Computed values

According to HSE06 on r2SCAN geometries, an O atom (bonded to 4 In; 2.28 Å from the defect) at interstitial H (charge +1; as a hydroxyl; nearest metals In at 2.5 Å, In at 2.5 Å, In at 2.6 Å, In at 2.7 Å and In at 2.8 Å) in In$_{2}$O$_{3}$ (amorphous) (remark: such values missed their lab check; a learned potential made the glass) has a quadrupole coupling C_Q of ¹⁷O of -2.85 MHz.
According to r2SCAN, an O atom (bonded to 1 In, 1 Ga and 2 Zn at 1.91 to 2.23 Å) in melt-quenched amorphous InGaZnO$_{4}$ (quench rate 270 K/ps) (quenched sample no. 4, free of defects) (remark: such values missed their lab check; a learned potential made the glass) has a quadrupole coupling C_Q of ¹⁷O of -1.75 MHz and a field-gradient asymmetry η of 0.87.
According to LAK on r2SCAN geometries, an O atom (bonded to 2 Ga and 2 Zn; 2.75 Å from the defect) at an O vacancy holding one H (charge +1; as H on metal; the missing O was bonded to 2 Ga and 1 Zn; nearest metals Ga at 1.8 Å, Zn at 2.2 Å, Ga at 2.8 Å, Ga at 3.1 Å and Ga at 3.3 Å) in a-GaZnO (Ga:Zn = 2:1) (remark: such values missed their lab check; a learned potential made the glass) has a quadrupole coupling C_Q of ¹⁷O of -2.31 MHz.
At the LAK on r2SCAN geometries level, an O atom (bonded to 3 In and 1 Zn; 2.88 Å from the defect) at an O vacancy (charge +2; the missing O was bonded to 2 In and 1 Ga; nearest metals In at 2.1 Å, In at 2.2 Å, Ga at 2.2 Å, In at 3.2 Å and In at 3.9 Å) in amorphous indium gallium zinc oxide with an atomic ratio of In:Ga:Zn = 4:1:1 (remark: such values missed their lab check; a learned potential made the glass) shows a quadrupole coupling C_Q of ¹⁷O of 3.16 MHz.